Computed values

[r2SCAN] monoclinic Rb2Hf4Zr2C3O6 (P21/c, #14): volume per atom = 15.2 Å3/atom